Simulation summary

- NaCuZnS2 (P3m1): DFT-PBE volumetric mass density 3.81 g/cm³, energy above the lowest-energy combination of other phases 33 meV per atom, atomization energy per atom 3.08 eV/atom
- Rb2LiAlF6 (Fm-3m): DFT (r2SCAN) electronic part of the relative permittivity at the r²SCAN level 2.11
- Fr4Sn2S5 (Cm): DFT (r2SCAN) average volume per atom 41 Å^3/atom
- MoTcCl7 (C2/m): r2SCAN+rVV10 average volume per atom 24 Å^3/atom
- SrMnTc2O6 (P42/nmc): r2SCAN+U calculated lowest direct bandgap 1.12 eV
- Al2VO4(PO4) (P3121): r2SCAN+U net magnetization 0.0 μ_B/atom
- CuNi2(HPO4)2(OH)2 (P21/c): a study of an altermagnet's splitting in HSE06 (with r2SCAN's k-mesh correction) (remark: from a coarse k-mesh) average altermagnetic splitting ⟨ΔE⟩ from HSE06 0.028 eV
- La3InC (Pm-3m): DFT (r2SCAN) volumetric mass density 6.23 g/cm³, atomization energy per atom 4.82 eV/atom, total DOS at the Fermi energy 0.55 per eV per atom
- LiCoVO4 (Imma), element: Co: PBEsol+U+V mean U_LR 7.95 eV, average metal–ligand intersite Hubbard V from linear response 1.01 eV, d-projected weight at the valence-band maximum (VBM) within PBEsol+U+V 14 %
- ThClF3 (C2/m): r2SCAN+rVV10 E_f -4.0 eV/atom
- Ruddlesden-Popper Ba2PbO4: DFT-PBE net magnetization 0.0 μ_B/atom
- K2Na2Zn2PbGe (Pmmn): mBJ calculated Tran–Blaha modified Becke–Johnson (TB-mBJ) electronic band gap 0.42 eV
- Si2O3ClF (Pmn21): r2SCAN+rVV10 net magnetization 0.0 μ_B/atom
- HSi2O3Br (R3): hybrid DFT (HSE06) calculated lowest direct bandgap 7.36 eV
- LiTaMoO6 (P42nm): r2SCAN+rVV10 calculated bandgap 1.7 eV
- CuPdF4 (C2/m): DFT (r2SCAN) net magnetization 0.2 μ_B/atom
- LaMgSb (I4/mmm): DFT (r2SCAN) E_f -1.0 eV/atom
- NaVWCl6 (P312), double counting: following, kelvin: 600: PBEsol+DMFT at 600 K, paramagnetic DMFT spectral gap in the paramagnetic state 0.0 eV, largest long-lived local moment of the paramagnet along a single axis from dynamical mean-field theory 2.6 μB, largest equal-time local moment ⟨m_z²⟩^(1/2) from dynamical mean-field theory (DMFT) 2.75 μB
- Ta4AlGe (P4/nbm): DFT-PBE average volume per atom 17 Å^3/atom
- RbPdAuS2 (C2/m): r2SCAN+rVV10 calculated bandgap 1.5 eV
- olivine LiMgPO4: DFT (r2SCAN) net magnetization 0.0 μ_B/atom
- Cs2WO4 (Pnma), spin polarisation off: r2SCAN+U E_f -2.3 eV/atom
- tsumoite (BiTe): r2SCAN+rVV10 bulk modulus 32 GPa
- K4Mn3F11 (Pm): r2SCAN+U average volume per atom 16 Å^3/atom
- Cs2GdCl5 (Cmcm): r2SCAN+rVV10 average volume per atom 37 Å^3/atom
- K2CoI3Br (P21): r2SCAN+U volumetric mass density 3.09 g/cm³, energy above the lowest-energy combination of other phases 16 meV per atom
- SbI3 (P21/c): r2SCAN+D4 net magnetization 0.0 μ_B/atom
- CrCoRu2P2 (Pmn21): DFT (LDA) volumetric mass density 9.09 g/cm³, total DOS at the Fermi energy 0.87 per eV per atom
- NaH2PO4 (Fdd2): hybrid DFT (HSE06) calculated lowest direct bandgap 7.67 eV
- Li2MgSiO4 (Pc): DFT (r2SCAN) volumetric mass density 2.64 g/cm³, atomization energy per atom 5.43 eV/atom
- Li5NCl2 (R-3m): DD-r2SCANH calculated bandgap 4.4 eV
- LaNb2VO6 (Amm2): DFT (r2SCAN) volumetric mass density 6.02 g/cm³, energy above the lowest-energy combination of other phases 24 meV per atom, atomization energy per atom 6.81 eV/atom